compound, symmetry, case, functional, result
HfNbAlC, P-3m1, "(11-20) surface, 6.4 Å film", DFT (PBE), DOS within ~0.2 eV of EF 0.676 states/eV per atom
tetragonal NbWAl₆, "P4/mmm, #123", "V_Al× (next to 8 Al, 2 Nb and 2 W), relative to the pure elements, supercell of 32 atoms", DFT (PBEsol), ΔEf 1.28 eV